Simulation summary

BN (space group F-43m), Fe dopant on a B site (Fe_B), charge -1, spin 2, about D2d symmetry, nucleus: B with 4 N at 1.50 to 1.59 Å, 2.6 Å from the atom with the most spin, mean of 8 alike / r2SCAN on HSE06 geometries (remark: in a test radical the isotropic part was over 25% off the all-electron value) / isotropic ¹¹B hyperfine coupling a: 0.66 MHz / axial ¹¹B hyperfine coupling b (A∥ = a + 2b): 1.23 MHz